Calculated properties

We ran GGA-PBEsol on orthorhombic Nb2TaMo3 (Cmm2) and found that its DOS within ~0.2 eV of EF is 0.703 states/eV per atom, its modulus of rigidity (Hill average) is 79.09 GPa, its aggregate Young's modulus Y (VRH) is 212.9 GPa, its Drude plasma energy ħω_p averaged over directions is 7.062 eV, its directionally averaged resistivity–mean free path product is 7.353 10⁻¹⁶ Ω m² and its Poisson's ratio νH in the Hill approximation is 0.346.
When Mg2ZnGa5 (Cmmm) is calculated with HSE, the DOS within ~0.2 eV of EF is 0.330 states/eV per atom.
When rhombohedral CaLuSe2 (R-3m) is calculated with BEEF-vdW, the DOS within ~0.2 eV of EF is 0.373 states/eV per atom, the mean Fermi velocity ⟨vF⟩ is 6.177 10⁵ m/s, the Drude plasma energy ħω_p averaged over directions is 4.381 eV, the basal-plane Drude plasma energy ħω_p is 4.710 eV, the intraband plasma frequency ωp (E ∥ c) is 3.636 eV and the directionally averaged resistivity–mean free path product is 18.42 10⁻¹⁶ Ω m².
We ran r2SCAN+rVV10 on PdAlO2 (R-3m) and found that its DOS within ~0.2 eV of EF is 0.108 states/eV per atom, its Drude plasma energy ħω_p averaged over directions is 4.086 eV, its basal-plane Drude plasma energy ħω_p is 4.947 eV, its intraband plasma frequency ωp (E ∥ c) is 1.073 eV, its directionally averaged resistivity–mean free path product is 23.07 10⁻¹⁶ Ω m² and its bulk resistivity × MFP, basal plane is 15.74 10⁻¹⁶ Ω m².
When trigonal Ag3Ga2 (P-3m1) is calculated with GGA-PBEsol, the DOS within ~0.2 eV of EF is 0.255 states/eV per atom.
When tetragonal CaCuGa2Ge (I4mm) is calculated with HSE (remark: doubtful: the k-mesh, or the interpolation on it, may be too coarse), the DOS within ~0.2 eV of EF is 0.173 states/eV per atom.
We ran MS-PBEl on orthorhombic Hf2V2C3N (Pmmm) and found that its DOS within ~0.2 eV of EF is 0.368 states/eV per atom.
When orthorhombic AgCoIn2Bi2 (F222) is calculated with PBEsol+SOC, the DOS within ~0.2 eV of EF is 0.742 states/eV per atom, the maximum site-projected spin moment is 0.886 Bohr magnetons and the maximum absolute local orbital moment is 0.134 Bohr magnetons.